Computed values

CdAlGe3Si3AsS (Cm) was studied in DFT-HSE06, where its calculated band-gap energy equals 1.5 eV.
Within Boltzmann equation in PET-MAD, on a structure that the potential relaxed and DFT didn't, MgTe (magnesium telluride) (F-43m, no. 216) (temperature: 300) is found to have an average κL at 300 K (MLIP, BTE) of 17.08 W/(m·K), a phonon thermal conductivity in the direction of highest conductivity at 300 K from Boltzmann transport calculations with an ML potential of 17.08 W/(m·K), a lattice contribution to the thermal conductivity at 300 K, minimized over direction (Boltzmann equation, ML interatomic potential) of 17.08 W/(m·K), a max/min LTC anisotropy at 300 K (MLIP-BTE) of 1.00, a κL,avg (300 K, isotopically pure, BTE, MLIP) of 17.91 W/(m·K) and a mean relative phonon linewidth at 300 K (BTE, machine-learning potential) of 0.87 %.
MgZn3Te4 (I-42m, no. 121) was studied in r2SCAN+rVV10, where its magnetization M equals 0.0 μ_B/atom.
CoAl4Ge (I4/mcm, no. 140) was studied in DFT-PBEsol, where its formation enthalpy equals -0.2 eV/atom.